PET-OMAD-S (machine-learned potential) run on AgIn2NaTe4 (#25) finished: ΔE relative to the I-42m configuration = -5.114 meV per atom
DFT-PBEsol run on Ge3Pb2Sn3 (#160) finished: volume per atom = 31.7 Å^3/atom
DFT-r2SCAN run on CdGaNi4Ti2 (#123), keeping the Ti2Ni4InGa lattice finished: DOS within ~0.2 eV of EF = 1.060 states/eV per atom
DFT-PBEsol run on SiGe (P-4m2) finished: calculated bandgap = 0.30 eV; vs observed: Si0.5Ge0.5 (alloy, amorphous): optical gap = 1.43 eV (film, hydrogenated a-Si,Ge:H, about 50 at.% Ge, magnetron sputtered, Tauc plot)
GW (G0W0 from r2SCAN) run on Br2Cr2OS (#59), under 0.5 GPa pressure finished: calculated bandgap = 2.19 eV
TM run on B4FePd3 (#25) finished: DOS within ~0.2 eV of EF = 0.330 states/eV per atom, spin polarisation in the vicinity of the Fermi level = -26.26 %, max. atomic spin moment ms = 1.547 Bohr magnetons
DFT-HSE06 run on Cu2GeSeTe3Zn (#8), P1-ordered, unlike-pair fraction 50% finished: calculated bandgap = 0.38 eV
DFT-PBEsol run on MgCdAgInS4 (Cm), +3.6% shear strain between [001] and [010] finished: calculated smallest direct gap = 0.373 eV